DFT results

When the reaction O-H* + Cu(dmap)2 → O-Cu(dmap)* + Hdmap (first ligand exchange; dmap = 1-dimethylamino-2-propoxo) on hydroxylated monoclinic HfO2(-111) with 2.3×10¹⁴ cm⁻² terminal and 2.3×10¹⁴ cm⁻² bridging OH groups (in-plane supercell area 1.31 nm²) is calculated with rev-vdW-DF2//r2SCAN+rVV10 (remark: r2SCAN+rVV10 missed its lab check on barriers), the activation barrier (from the adsorbed state) is 0.23 eV, the transition-state energy (relative to the separated reactants) is -1.50 eV and the reverse barrier (from the adsorbed products) is 0.58 eV.
When the reaction OH* + H2S → SH* + H2O (surface group's replacement) on hydroxylated β-Ga2O3(010), with 5.8 terminal OH and 5.8 bridging OH per nm² (1.37 nm² cell) is calculated with ωB97M-V//r2SCAN+rVV10 (remark: not checked against measurements; the barrier may be largely the molecule's release from another site), the activation barrier (from the adsorbed state) is 0.48 eV, the transition-state energy (relative to the separated reactants) is -0.05 eV, the reverse barrier (from the adsorbed products) is 0.61 eV and the overall barrier (largest rise from any state to a later one, desorption included) is 0.48 eV.
When the reaction Al-O-H* + SiMe3(NMe2) → Al-O-SiMe3* + HNMe2 (next cycle's ligand exchange; following O-H* + AlMe3 → O-AlMe2* + CH4 and then O-AlMe2* + H2O → O-AlMe(OH)* + CH4 and then O-AlMe(OH)* + H2O → O-Al(OH)2* + CH4; the grafted Al is bonded to one O and one OH of the surface) on low-cristobalite SiO2(101) carrying 4.9 single (Q³) SiOH groups per 100 Å² (A_cell = 1.63 nm²) is calculated with r2SCAN+rVV10 (remark: this method missed its lab check on barriers; a higher saddle may lie on the way; the barrier may be largely the molecule's release from another site; the saddle covers only a later part of the step; the starting surface has a lower form), the activation barrier (from the adsorbed state) is 1.21 eV and the transition-state energy (relative to the separated reactants) is -0.05 eV.
When the reaction B-O + HBr → B-Br + H-O of one molecule with one B-O bond in borophosphosilicate glass with three B and two P to 14 Si (modelled as Si28B6P4O75) (at the bond with the lowest transition state found) is calculated with rev-vdW-DF2 on r2SCAN+rVV10 geometries (remark: barely checked against measurements; the glass is a bond-switching model; probably about 0.2 eV too low, to judge by coupled cluster on molecules; the attacked bond doesn't fully break), the activation barrier (from the molecule's lowest state beside the bond) is 1.09 eV.
When the etch step (*Ge)2GeI2 → the surface without it + GeI2(g) (GeI2 leaving; once the site has reacted with 1 HI) on (2×1) Ge(100) with one hydrogen atom chemisorbed on each atom of the surface dimers (A_cell = 1.28 nm²) is calculated with HSE06-D3(BJ)//r2SCAN+rVV10 (remark: r2SCAN+rVV10 missed its lab check on barriers; the saddle may be that of another motion), the activation barrier is 1.90 eV, the reverse barrier (from the adsorbed products) is 0.17 eV and the overall barrier (largest rise from any state to a later one, desorption included) is 2.89 eV.
When the reaction O-H* + W(NtBu)2(NMe2)2 → O-W(NtBu)2(NMe2)* + HNMe2 (first ligand exchange) on amorphous InGaZnO4 surface with 6.9 OH groups per square nanometer (A_cell = 1.16 nm²) is calculated with HSE06-D3(BJ)//r2SCAN+rVV10 (remark: r2SCAN+rVV10 missed its lab check on barriers; crowded by its periodic images; one patch of a glass that a learned potential made), the activation barrier (from the adsorbed state) is 0.17 eV, the transition-state energy (relative to the separated reactants) is -1.31 eV and the reverse barrier (from the adsorbed products) is 0.69 eV.
When the etch step *Zn + *SH + HCl(g) → *Zn-Cl + H2S(g) (HCl turning SH into H2S; once the site has reacted with 1 HCl) on sphalerite-type ZnS(110), clean surface (1.22 nm² slab cell) is calculated with RPBE//r2SCAN+rVV10 (remark: not checked against measurements; a barrierless path may exist), the activation barrier (from the adsorbed state) is 0.86 eV and the transition-state energy (relative to the separated reactants) is 0.71 eV.
When the reaction Zn(C2H5)2(g) + NH2* → NH(ZnC2H5)* + C2H6(g) (exchange with a surface group; the two bonds swap partners) at a surface Al atom on AlN(10-10) slab, otherwise clean (with H bonded to a neighboring N, cell area 1.23 nm²) is calculated with rev-vdW-DF2//r2SCAN+rVV10 (remark: not checked against measurements; a barrierless path may exist; a higher saddle may lie on the way; a lower path may exist; the saddle covers only a later part of the step), the activation barrier (from the start of the path) is 0.96 eV, the transition-state energy (relative to the separated reactants) is -1.64 eV and the overall barrier (largest rise from any state to a later one, desorption included) is 1.01 eV.
When the etch step (*N)2(*NH)SiF + HF(g) + NH3(g) → (*N)(*NH)SiF2 + *NH + NH3(g) (HF breaking the Si-N back bond (to *N), with NH3 as the proton's relay) on a-Si3N4 with 4.3 NH2/nm² and 4.3 NH/nm² (attack on the 1.78 Å bond of the Si with pre-reaction bonds to F (1.61 Å) and N (1.70, 1.78, 1.82 Å), in a cell of 1.16 nm²) is calculated with r2SCAN+rVV10 (remark: this method missed its lab check on barriers; a higher saddle may lie on the way; its edge-sharing tetrahedra may be unusually reactive; one patch of a glass that a learned potential made; one site of one small amorphous model; other bonds change too; the saddle covers only part of the step; the surface is metastable, as it has a lower form), the activation barrier (from an intermediate) is 2.22 eV, the transition-state energy (relative to the separated reactants) is -0.39 eV and the reverse barrier (from an intermediate) is 1.72 eV.
We ran r2SCAN on r2SCAN+rVV10 geometries on the reaction Si-O + NH3 → Si-NH2 + H-O of one molecule with one Si-O bond in amorphous La2Si2O7 (at one 1.71 Å bond picked as typical, with the attacked Si bonded to 4 O, and the leaving O to 2 Si and 1 La at angles of 88° and 127° to the bond) (remark: barely checked against measurements; a learned potential made the glass; other bonds change too; probably about 0.2 eV too low, to judge by coupled cluster on molecules; the search is unsure in glasses with a metal; the highest of 2 saddles; includes the molecule's move from another atom, where it may react more easily; a higher saddle may lie on the way) and found that its activation barrier (from the molecule's lowest state beside the bond) is 1.53 eV.
We ran HSE06-D3(BJ)//r2SCAN+rVV10 on the reaction PH3(g) → PH2* + H* (dissociative adsorption) at two bonded surface atoms (bare C and bare C) on otherwise H-covered diamond(110) (1.07 nm² cell) (remark: r2SCAN+rVV10 missed its lab check on barriers) and found that its activation barrier (from the adsorbed state) is 0.30 eV, its transition-state energy (relative to the separated reactants) is 0.01 eV, its reverse barrier is 2.65 eV and its overall barrier (largest rise from any state to a later one) is 0.30 eV.
We ran rev-vdW-DF2//r2SCAN+rVV10 on the reaction O-H* + AlCl3 → O-AlCl2* + HCl (first ligand exchange) on hydroxylated bixbyite In2O3(111), with 3.4 bridging OH per nm² (1.78 nm² cell) (remark: r2SCAN+rVV10 missed its lab check on barriers; the saddle may be that of another motion) and found that its activation barrier (from the adsorbed state) is 1.12 eV, its transition-state energy (relative to the separated reactants) is -1.69 eV, its reverse barrier (from an intermediate) is 0.34 eV and its overall barrier (largest rise from any state to a later one, desorption included) is 1.39 eV.
When the reaction Zn(C2H5)2(g) → ZnC2H5* + C2H5* (dissociative adsorption; ZnC2H5 goes to the P atom and C2H5 to the In atom) at two bonded surface atoms (bare In and bare P) on clean InP(110) slab (A_cell = 1.47 nm²) is calculated with r2SCAN+rVV10 (remark: this method missed its lab check on barriers; a lower path may exist), the activation barrier (from the adsorbed state) is 0.30 eV, the transition-state energy (relative to the separated reactants) is -0.75 eV, the reverse barrier is 0.74 eV and the overall barrier (largest rise from any state to a later one) is 0.30 eV.
When the reaction CCTBA → CO* + C11H10Co2O5* (dissociative adsorption) on Cu(111) clean surface (in-plane supercell area 0.88 nm²) is calculated with r2SCAN+rVV10 (remark: this method missed its lab check on barriers), the activation barrier (from the adsorbed state) is 0.22 eV, the transition-state energy (relative to the separated reactants) is -1.17 eV, the reverse barrier is 1.33 eV and the overall barrier (largest rise from any state to a later one) is 0.22 eV.
We ran r2SCAN+rVV10 on the reaction PH2C(CH3)3(g) → PHC(CH3)3* + H* (dissociative adsorption) at the two atoms of one dimer (bare As and bare As) on clean c(4×4)β-reconstructed AlAs(001) surface (middle dimer in the block, 1.28 nm² in-plane cell) (remark: this method missed its lab check on barriers) and found that its activation barrier (from the adsorbed state) is 1.88 eV, its transition-state energy (relative to the separated reactants) is 1.42 eV and its overall barrier (largest rise from any state to a later one) is 1.88 eV.
When the etch step (*Si)SiF3 + Br(g) → *Si• + SiBrF3(g) (Br• breaking the last Si-Si back bond; once the site has reacted with 2 F2) on Si(100)-(2×1), with one F on each dimer atom (1.18 nm² cell) is calculated with RPBE//r2SCAN+rVV10 (remark: r2SCAN+rVV10 missed its lab check on barriers; a barrierless path may exist; semilocal DFT tends to lower or remove radicals' barriers), the activation barrier (from the adsorbed state) is 0.35 eV.
When the reaction Cl* + H* → HCl(g) (recombinative desorption) at two bonded surface atoms (Ga-Cl and As-H) on otherwise clean GaAs(110) (1.35 nm² cell) is calculated with ωB97M-V//r2SCAN+rVV10 (remark: r2SCAN+rVV10 missed its lab check on barriers), the activation barrier is 1.63 eV and the reverse barrier (from the adsorbed products) is 0.66 eV.
We ran r2SCAN+rVV10 on the ligand transfer F* + Al(CH3)3 → CH3* + AlF(CH3)2, which hands CH3 to a top Hf atom (originally bonded to 6 F; already with 2 CH3 in place of as many F) on HfF4 (100) surface (1.52 nm² slab cell) (remark: this method missed its lab check on barriers; a higher saddle may lie on the way; a lower path may exist; the barrier may be largely the molecule's release from another site; the saddle covers only part of the step; the saddle may be that of another motion) and found that its activation barrier (from the adsorbed state) is 1.78 eV and its transition-state energy (relative to the separated reactants) is 0.37 eV.
We ran r2SCAN+rVV10 on the reaction H2O(g) + H* → OH* + H2(g) (exchange with a surface group; the molecule's H atom bonds to the surface group's H atom, and the rest of the molecule stays on the surface) at a surface In atom on hydrogen-covered InN(0001) (θ(H) = 3/4, in-plane cell area 1.30 nm²) (remark: not checked against measurements) and found that its activation barrier (from the adsorbed state) is 0.68 eV, its transition-state energy (relative to the separated reactants) is -0.48 eV and its reverse barrier (from the adsorbed products) is 0.26 eV.
We ran r2SCAN+rVV10 on the ligand transfer F* + Zn(C2H5)2 → C2H5* + ZnF(C2H5), which hands C2H5 to the added Zr atom (originally bonded to 6 F) on β-phase ZrF4(100) with a single added ZrF4 unit (1.54 nm² slab cell) (remark: this method missed its lab check on barriers; a lower path may exist) and found that its activation barrier (from the adsorbed state) is 0.19 eV, its transition-state energy (relative to the separated reactants) is -0.63 eV and its reverse barrier (from the adsorbed products) is 0.17 eV.
When the reaction O-H* + Ti(C5Me5)(OMe)3 → O-Ti(OMe)3* + C5Me5H (first ligand exchange) on hydroxylated anatase TiO2(001) with 4.7 terminal OH/nm² (in-plane supercell area 1.28 nm²) is calculated with ωB97M-V//r2SCAN+rVV10 (remark: r2SCAN+rVV10 missed its lab check on barriers; a barrierless path may exist; a lower path may exist), the activation barrier (from the adsorbed state) is 1.66 eV, the transition-state energy (relative to the separated reactants) is 0.32 eV, the reverse barrier (from the adsorbed products) is 0.86 eV and the overall barrier (largest rise from any state to a later one, desorption included) is 1.66 eV.
When the etch step HBr(g) → Br (on 2 La) + H (on 1 O), with the surface's La-O formed (HBr splitting its H-Br bond, starting over La and O) on hexagonal La2O3(0001) with no adsorbed species (1.20 nm² slab cell) is calculated with r2SCAN+rVV10 (remark: not checked against measurements; no saddle was found; the barrier from the intact adsorbed state is unknown), the activation barrier (from the start of the path) is 0.00 eV.
We ran HSE06-D3(BJ)//r2SCAN+rVV10 on the reaction Al(CH3)2* → AlCH3* + CH3* (decomposition of an adsorbed fragment; the group's CH3 moves to a surface In atom that is bonded to its site, and its Al atom bonds to a surface As atom that is two bonds from its site) at two bonded surface atoms (In-CH3 and As-Al(CH3)2) on otherwise clean InAs(110) (1.57 nm² cell) (remark: r2SCAN+rVV10 missed its lab check on barriers; the surface rearranged as it relaxed) and found that its activation barrier (from the start of the path) is 0.86 eV and its reverse barrier is 0.34 eV.
When the ligand transfer Cl* + Zn(C2H5)2 → C2H5* + ZnCl(C2H5), which hands C2H5 to a top La atom (originally bonded to 8 Cl) on LaCl3 (10-10) surface (1.96 nm² slab cell) is calculated with r2SCAN+rVV10 (remark: this method missed its lab check on barriers; a lower path may exist), the activation barrier (from the adsorbed state) is 1.31 eV, the transition-state energy (relative to the separated reactants) is 0.40 eV, the reverse barrier (from the adsorbed products) is 0.41 eV and the overall barrier (largest rise from any state to a later one, desorption included) is 1.90 eV.
We ran rev-vdW-DF2//r2SCAN+rVV10 on the reaction O-BCl2* + H2O → O-BCl(OH)* + HCl (co-reactant's ligand exchange; following O-H* + BCl3 → O-BCl2* + HCl; the grafted B is bonded to one O of the surface) on hydroxylated α-Al2O3(0001) slab carrying 15.3 bridging OH groups per square nanometre (A_cell = 1.37 nm²) (remark: r2SCAN+rVV10 missed its lab check on barriers; a lower path may exist) and found that its activation barrier (from the adsorbed state) is 0.43 eV, its transition-state energy (relative to the separated reactants) is -0.23 eV, its reverse barrier (from the adsorbed products) is 0.79 eV and its overall barrier (largest rise from any state to a later one, desorption included) is 0.44 eV.
We ran RPBE//r2SCAN+rVV10 on the reaction O-H* + Sn(NMe2)4 → O-Sn(NMe2)3* + HNMe2 (first ligand exchange) on hydroxylated wurtzite ZnO(10-10), with 3.0 terminal OH, 3.0 bridging OH and 3.0 H2O per nm² (1.34 nm² cell) (remark: r2SCAN+rVV10 missed its lab check on barriers; a barrierless path may exist) and found that its activation barrier (from the adsorbed state) is -0.02 eV, its transition-state energy (relative to the separated reactants) is 1.09 eV, its reverse barrier (from the adsorbed products) is 0.16 eV and its overall barrier (largest rise from any state to a later one, desorption included) is 1.11 eV.
We ran RPBE//r2SCAN+rVV10 on the etch step (*NH)(*O)SiF2 + HF(g) + H2O(g) → (*NH)SiF3 + *OH + H2O(g) (HF breaking the Si-O back bond, with H2O as the proton's relay; once the site has reacted with 1 HF) on amorphous Si2N2O with 1.7 NH2, 3.4 OH and 3.4 NH per nm² (at the Si that starts bonded to F at 1.58, F at 1.60, O at 1.62 and N at 1.68 Å, whose 1.62 Å bond breaks, 1.18 nm² cell) (remark: r2SCAN+rVV10 missed its lab check on barriers; a higher saddle may lie on the way; a lower path may exist; its edge-sharing tetrahedra may be unusually reactive; one patch of a glass that a learned potential made; one site of one small amorphous model; the saddle covers only a later part of the step; the surface is metastable, as it has a lower form) and found that its activation barrier (from the adsorbed state) is 3.80 eV and its transition-state energy (relative to the separated reactants) is 2.88 eV.
When the reaction Zr-O + H2 → Zr-H + H-O of one molecule with one Zr-O bond in Zr2Al2O7 glass (at one representative 2.21 Å Zr–O bond, attacked Zr coordinated by 7 O, leaving O by 2 Al and 1 Zr at 97° and 139° to that bond) is calculated with rev-vdW-DF2 on r2SCAN+rVV10 geometries (remark: barely checked against measurements; a learned potential made the glass; probably about 0.2 eV too low, to judge by coupled cluster on molecules; the search is unsure in glasses with a metal; includes the molecule's move from another atom, where it may react more easily; the attacked bond doesn't fully break; a higher saddle may lie on the way), the activation barrier (from the molecule's lowest state beside the bond) is 1.36 eV.
We ran r2SCAN+rVV10 on the reaction As-Se + HCl → As-Cl + H-Se of one molecule with one As-Se bond in As2Se3 glass (at one 2.4 Å bond picked as typical, with the attacked As bonded to 3 Se, and the leaving Se to 1 Se and 1 As at an angle of 97° to the bond) (remark: barely checked against measurements; a learned potential made the glass; other bonds change too; probably about 0.2 eV too low, to judge by coupled cluster on molecules; the highest of 2 saddles) and found that its activation barrier (from the molecule's lowest state beside the bond) is 1.30 eV.
We ran r2SCAN on r2SCAN+rVV10 geometries on the reaction W-O + NH3 → W-NH2 + H-O of one molecule with one W-O bond in WO3 glass (chosen W–O bond of 1.69 Å (attacked W: 6 O neighbours, leaving O: 1 W neighbours)) (remark: barely checked against measurements; a learned potential made the glass; other bonds change too; its cells are open ones, with large voids; probably about 0.2 eV too low, to judge by coupled cluster on molecules; the search is unsure in glasses with a metal; includes the molecule's move from another atom, where it may react more easily; the attacked bond doesn't fully break) and found that its activation barrier (from the molecule's lowest state beside the bond) is 2.19 eV.
When the reaction Si-O + H2O → Si-OH + H-O of one molecule with one Si-O bond in TiSi2O6 glass (3-bond average, typical sites) is calculated with r2SCAN on r2SCAN+rVV10 geometries (remark: barely checked against measurements; a learned potential made the glass; probably about 0.2 eV too low, to judge by coupled cluster on molecules; the search is unsure in glasses with a metal; at some sites the attacked bond doesn't fully break; at some sites a higher saddle may lie on the way; at some sites it includes the molecule's move from another atom, where it may react more easily), the activation barrier (from the molecule's lowest state beside the bond) is 1.76 eV.
We ran r2SCAN+rVV10 on the reaction AlCH3(g) + H* → AlH(CH3)* (insertion in a surface bond) at a surface Si atom on H-terminated 2×1 surface of 3C-SiC(001) (in-plane supercell area 1.52 nm²) (remark: not checked against measurements) and found that its activation barrier (from the adsorbed state) is 0.69 eV, its transition-state energy (relative to the separated reactants) is 0.12 eV and its reverse barrier is 1.96 eV.